clean Ru(0001) surface, C atom (bonded to 2 H and 2 C; one of 2 alike) of intact adsorbed BuSH, coverage 0.99 × 10¹⁴ cm⁻² | RPBE ΔSCF on r2SCAN+rVV10 geometries (remark: its lab check passed, but had no case like this; at best metastable, as a reacted form is lower; the hole is probably overscreened in this small cell) | E_B(C 1s) (E_F = 0, calibrated to one experimental line): 284.95 eV
SiO₂ (amorphous, dried, strained and exposed Si, free OH: 1.4/nm²), C atom (in C4H10O3P; bonded to 2 H and 2 C; C-C 1.52 to 1.53 Å) of reacted BuPO3H2 (split into C4H10O3P (on Si) and H (on O)), coverage 0.69 × 10¹⁴ cm⁻² | HSE06 ΔSCF on r2SCAN+rVV10 geometries (remark: its lab check passed, but had no case like this; one small patch, and a learned potential made the glass; the surface is metastable, as it has a lower form; other products may be lower) | BE(C 1s) relative to E_vac of the surface prior to adsorption (single-line experimental calibration): 290.92 eV